Calculated properties

We ran optB88-vdW//rev-vdW-DF2 on adsorbed H2O → adsorbed OH + adsorbed H on Ru(0001) bearing 3.1 Me-amd ligands per nm² (1.59 nm² cell, Me-amd: N,N'-dimethylacetamidinate) (remark: not checked against measurements) and found that its reaction energy E_rxn, non-interacting separate adsorbates is -0.49 eV.
When SiHI* dissociation to SiH* + I* over Si-terminated HfSi(210) (lattice constants b < c < a) is calculated with optB88-vdW//rev-vdW-DF2 (remark: not checked against measurements), the reaction energy E_rxn, non-interacting separate adsorbates is -0.08 eV.
When CHCHCHCCH* → CHCHCH* + CHC* on Al-terminated NiAl(100) is calculated with RPBE//rev-vdW-DF2 (remark: not checked against measurements), the reaction energy E_rxn, non-interacting separate adsorbates is 0.02 eV.
When the reaction SiH3* + H* → SiH2* + H2(g) (elimination from an adsorbed fragment; the group's H leaves with the other site's H) at the two atoms of one dimer (Si-SiH3 and Si-H) on otherwise H-covered 3C-SiC(001)-2×1 (1.52 nm² surface cell) is calculated with rev-vdW-DF2//r²SCAN+rVV10 (remark: not checked against measurements), the reaction energy to the separated products at the best site found is 1.77 eV.
When CoSi2(110), Co/Si-terminated: cyclo[C(CCH3)CHCHCHCH]* → cyclo[C(CCH2)CHCHCHCH]* + H* is calculated with r²SCAN+rVV10//rev-vdW-DF2 (remark: not checked against measurements; the surface itself rearranges), the reaction energy E_rxn, non-interacting separate adsorbates is 0.51 eV.
When the ligand transfer F* + HCOOH → HCOO* + HF, which hands HCOO to a top Zn atom (originally bonded to 5 F) on (110) facet of ZnF2 (1.65 nm² surface cell) is calculated with HSE06-D3(BJ)//r²SCAN+rVV10 (remark: not checked against measurements; the product has a lower form), the reaction energy at infinite separation of both reactants and products is -0.17 eV and the ΔE_des of the gaseous product is 0.57 eV.
When the reaction Si-O + HBr → Si-Br + H-O of one molecule with one Si-O bond in Si30C10O55H30 supercell representing OSG (SiCOH) with 1 terminal methyl per 3 Si (at one 1.63 Å bond selected for a low product energy, attacked Si coordinated by 3 O and 1 C, leaving O by 2 Si, Si–O–Si angle 151°) is calculated with rev-vdW-DF2 on r²SCAN+rVV10 geometries (remark: the same calculation in r2SCAN+rVV10 missed its lab check on reaction energies; the glass is a bond-switching model), the product-state energy with the free molecule plus empty glass as the zero of energy (negative = more stable) is -0.31 eV.
When the reaction OH* + H2S → SH* + H2O (surface group's replacement) on hydroxylated hexagonal La2O3(0001), with 10.0 OH per nm² (1.20 nm² cell) is calculated with r²SCAN+rVV10 (remark: not checked against measurements; the product isn't quite the equation's), the E_rxn (separated products vs. separated reactants) is -0.29 eV, the E(adsorbed products) − E(separated reactants), before desorption is -0.72 eV and the energy of desorption of the gaseous product is 0.43 eV.
We ran r²SCAN+rVV10 on the reaction Si-Si + HBr → Si-Br + H-Si of one molecule with one Si-Si bond in amorphous SiOₓ with x = 1.75 (modelled as Si40O70) (at one 2.37 Å bond picked for a low transition state, with the attacked Si bonded to 3 O and 1 Si, and the leaving Si to 3 O and 1 Si at angles of 107°, 110° and 112° to the bond) (remark: this method missed its lab check on reaction energies; the glass is a bond-switching model) and found that its product-state energy with the free molecule plus empty glass as the zero of energy (negative = more stable) is -0.91 eV.
We ran RPBE//rev-vdW-DF2 on the CH3CH2CH2* → CH3CH2CH* + H* step on the (001) face of Al/Cu-terminated η2-CuAl, indexed with b < c < a (remark: not checked against measurements) and found that its reaction energy E_rxn, non-interacting separate adsorbates is 0.65 eV.
We ran RPBE//r²SCAN+rVV10 on the ligand transfer F* + Hhfac → hfac* + HF, which hands hfac to a top Sn atom (originally bonded to 5 O and 1 F) on fluorinated rutile SnO2(110) (9.3 F/nm²) (1.29 nm² surface cell) (remark: not checked against measurements; its electronic state is in doubt; sensitive to the slab's thickness) and found that its reaction energy at infinite separation of both reactants and products is 1.50 eV and its ΔE_des of the gaseous product is -0.01 eV.
We ran optB88-vdW//rev-vdW-DF2 on O2* → 2 O* on EtCp-precovered Rh(211) (1.7 EtCp/nm²) (surface cell area 1.78 nm²) (remark: not checked against measurements; it may split as it lands) and found that its reaction energy E_rxn, non-interacting separate adsorbates is -2.69 eV.
We ran rev-vdW-DF2 on CH2CH* dissociation to CH2C* + H* on the Ti5Si3(0001) surface exposing both Si and Ti (remark: not checked against measurements; the program warned about an electronic state; an adsorbed atom has sunk below the surface) and found that its reaction energy E_rxn, non-interacting separate adsorbates is -0.96 eV.
We ran rev-vdW-DF2 on dissociation of adsorbed H2 into 2 adsorbed H on Ir(111) precovered with 2.5 N,N'-dimethylacetamidinate per nm² (1.61 nm² cell, Me-amd: N,N'-dimethylacetamidinate) (remark: not checked against measurements) and found that its reaction energy E_rxn, non-interacting separate adsorbates is -0.87 eV.
We ran rev-vdW-DF2//r²SCAN+rVV10 on the etch step COF2(g) → COF (on 1 O and 2 Sr) + F (on 3 Sr and 1 Ti), with the surface's Ti-O, Sr-O and Sr-O parted (COF2 breaking its C-F bond) on SrO termination of the clean tetragonal SrTiO3(001) surface (1.21 nm² surface cell) (remark: not checked against measurements) and found that its reaction energy referenced to the separated reactants is -3.79 eV.
When the reaction N-H* + MgCp2 → N-Mg(C5H5)* + CpH (first ligand exchange) on (101) surface of α-cristobalite SiO2 at a coverage of 4.9 NH2 nm⁻² (1.63 nm² supercell) is calculated with HSE06-D3(BJ)//r²SCAN+rVV10 with a ωB97M-V cluster correction (remark: not checked against measurements; the surface is metastable, as it has a lower form), the energy of reaction ΔE_r (reactants and products both separated) is -0.31 eV, the energy of reaction with all products still adsorbed, relative to the isolated reactants is -0.59 eV and the volatile by-product desorption energy is 0.27 eV.